First-principles data

Q: What does HSE06 give for Na on Mg's site next to a vacancy of Mg in MgO (Fm-3m) (charge -1, spin 1, about C2v symmetry, nucleus: Mg with 6 O at 2.02 to 2.17 Å, 2.17 Å from the atom with the most spin, mean of 2 alike)?
A: The ²⁵Mg quadrupolar coupling constant CQ is 4.98 MHz, the η_EFG is 0.34, the spin-up minus spin-down electron count in the atom's Voronoi cell is 0.009 electrons, the integrated s spin density inside the atomic PAW sphere is -0.002 electrons, the integrated p spin density inside the atomic PAW sphere is 0.001 electrons and the Nd↑ − Nd↓ in the atom's PAW sphere is 0.003 electrons.